Computed values

zircon-type hafnium orthosilicate, complex formed by hafnium-site titanium and silicon-site aluminum, charge +1, spin 1, about C1 symmetry, nucleus: Ti with 8 O at 1.94 to 2.35 Å, part of the defect, 4.49 Å from the atom with the most spin by DD-PBE0 on HSE06 geometries (remark: transition-metal guests' couplings missed their lab check; the orbital term is left out, and may be large) => ⁴⁷Ti anisotropic hyperfine coupling b (A∥ = a + 2b) 0.13 MHz
β-gallium(III) oxide (space group C2/m, #12), complex formed by gallium-site titanium and gallium-site aluminum, charge 0, spin 1/2, on the Ga site with 6 O at a mean 2.00 Å and the Ga site with 6 O at a mean 2.00 Å, about C1 symmetry, nucleus: Ti with 6 O at 1.96 to 2.15 Å, part of the defect and with the most spin by PBEsol on HSE06 geometries (remark: transition-metal guests' couplings missed their lab check; the orbital term is left out, and may be large) => ⁴⁷Ti anisotropic hyperfine coupling b (A∥ = a + 2b) 12.2 MHz
4H-silicon carbide, complex formed by silicon-site titanium and antisite silicon on the carbon sublattice, 4H polytype, charge +3, spin 1/2, on the quasi-cubic site of C and the quasi-cubic site of Si, about Cs symmetry, nucleus: Ti with 2 Si at 2.25 to 2.29 Å and 4 C at 2.33 to 2.63 Å, part of the defect and with the most spin by r2SCAN on HSE06 geometries (remark: transition-metal guests' couplings missed their lab check; the ground state is unsure; the orbital term is left out, and may be large; in a test radical the isotropic part was over 25% off the all-electron value) => ⁴⁷Ti anisotropic hyperfine coupling b (A∥ = a + 2b) 7.54 MHz
rutile (titania), complex formed by oxygen-site fluorine and oxygen-site fluorine, charge 0, spin 1, about C2 symmetry, nucleus: Ti with 6 O at 1.87 to 2.03 Å, 2.87 Å from the atom with the most spin, mean of 2 alike by HSE06 (remark: hardly checked against measurements for such a metal; the orbital term is left out, and may be large) => ⁴⁷Ti anisotropic hyperfine coupling b (A∥ = a + 2b) -0.51 MHz
wurtzite aluminum nitride (space group P63mc, #186), complex formed by aluminum-site titanium and aluminum-site hafnium, charge +1, spin 1/2, about Cs symmetry, nucleus: Ti with 4 N at 1.94 to 2.08 Å, part of the defect and with the most spin by PBEsol on HSE06 geometries (remark: transition-metal guests' couplings missed their lab check; the orbital term is left out, and may be large) => ⁴⁷Ti anisotropic hyperfine coupling b (A∥ = a + 2b) 12.0 MHz
β-silicon nitride, complex formed by silicon-site titanium and antisite silicon on the nitrogen sublattice, charge 0, spin 1/2, on the N site with 3 Si at a mean 1.73 Å, about Cs symmetry, nucleus: Ti with 4 N at 2.15 to 2.52 Å and 1 Si at 2.32 Å, part of the defect and with the most spin by DD-PBE0 on HSE06 geometries (remark: transition-metal guests' couplings missed their lab check; the orbital term is left out, and may be large) => ⁴⁷Ti anisotropic hyperfine coupling b (A∥ = a + 2b) 12.4 MHz
monoclinic zirconium dioxide, complex formed by zirconium-site titanium and zirconium-site hafnium, charge -1, spin 1/2, about C1 symmetry, nucleus: Ti with 7 O at 2.03 to 2.34 Å, part of the defect and with the most spin by DD-PBE0 on HSE06 geometries (remark: transition-metal guests' couplings missed their lab check; the orbital term is left out, and may be large) => ⁴⁷Ti anisotropic hyperfine coupling b (A∥ = a + 2b) 16.3 MHz
rocksalt magnesia, complex formed by magnesium-site titanium and magnesium-site sodium, charge 0, spin 1/2, about Cs symmetry, nucleus: Ti with 6 O at 1.98 to 2.12 Å, part of the defect and with the most spin by PBEsol on HSE06 geometries (remark: transition-metal guests' couplings missed their lab check; the orbital term is left out, and may be large) => ⁴⁷Ti anisotropic hyperfine coupling b (A∥ = a + 2b) 16.1 MHz